DFT results

HfTaC2 (#166), Ta_Hf^× center, 28-atom host supercell, chemical potentials taken from the elemental phases by PBE -> defect formation enthalpy ΔH_f 0.81 eV
HfMo2 (#227), V_Hf^× center, supercell size: 24 atoms, chemical potential limit: Mo-rich by r2SCAN -> defect formation enthalpy ΔH_f 5.33 eV
Ga2Al2P3As (Amm2), neutral As vacancy, 32-atom cell, from the pure elements by PBE (remark: doubtful: it includes the strain energy of another functional's geometry) -> defect formation enthalpy ΔH_f 2.95 eV
Ga4Al3As7 (#8), V_Ga^× center (site 4 of 4), 42-atom host supercell, chemical potentials taken from the elemental phases by PBE (remark: doubtful: it includes the strain energy of another functional's geometry) -> defect formation enthalpy ΔH_f 3.19 eV
Ba2AlNbO6 (#123), V_O^× center (next to 2 Nb), 30-atom host supercell, chemical potentials taken from the elemental phases by AM05 (remark: doubtful: it includes the strain energy of another functional's geometry) -> defect formation enthalpy ΔH_f 5.78 eV
In2Ga2AlAs5 (R3m), neutral Ga-on-In antisite (site 1 of 2), 40-atom cell, from the pure elements by r2SCAN+D3(BJ) (remark: doubtful: it includes the strain energy of another functional's geometry) -> defect formation enthalpy ΔH_f -0.21 eV
NiSi2 (Fm-3m), neutral Si-on-Ni antisite, 24-atom cell, Ni-rich by PBEsol -> defect formation enthalpy ΔH_f 3.67 eV
In2AlSbAs2 (P3m1), neutral Sb vacancy, 24-atom cell, from the pure elements by LDA (remark: doubtful: it includes the strain energy of another functional's geometry) -> defect formation enthalpy ΔH_f 1.94 eV
Al4N3P (P3m1), neutral Al vacancy (site 4 of 4), 32-atom cell, from the pure elements by PBEsol -> defect formation enthalpy ΔH_f 3.70 eV
antifluorite Na2O, V_Na^× center, supercell size: 48 atoms, chemical potential limit: O-rich by r2SCAN+rVV10 -> defect formation enthalpy ΔH_f 0.71 eV
ilmenite-type LiTaO3, Li_i^× center, 40-atom host supercell, chemical potentials taken from the elemental phases by PET-OMat-S (machine-learned potential) -> defect formation enthalpy ΔH_f -1.31 eV
HfPtSi (#216), V_Pt^× center, 24-atom host supercell, chemical potentials taken from the elemental phases by PET-OMAD-S+D3(BJ) (machine-learned potential) -> defect formation enthalpy ΔH_f 2.89 eV
ordered PbS0.5Se0.5 (#166), V_S^× center, +1.5% equibiaxial strain in (0001) ∥ cubic {111}, supercell size: 28 atoms, pure elemental reservoirs by PBEsol (remark: doubtful) -> defect formation enthalpy ΔH_f 1.78 eV
ordered Ga0.5Al0.5P0.875As0.125 (#156), V_P^× center (site 3 of 7), 48-atom host supercell, chemical potentials taken from the elemental phases by MACE-MPA-0 (machine-learned potential) -> defect formation enthalpy ΔH_f 2.88 eV
HfCl4 (P-1), neutral Hf vacancy, 30-atom cell, Cl-rich by r2SCAN+rVV10 (remark: doubtful: it includes the strain energy of another functional's geometry) -> defect formation enthalpy ΔH_f 0.84 eV
Rb3Bi (#194), V_Bi^× center, supercell size: 24 atoms, chemical potential limit: Rb-rich by SevenNet-0 (machine-learned potential) -> defect formation enthalpy ΔH_f -0.43 eV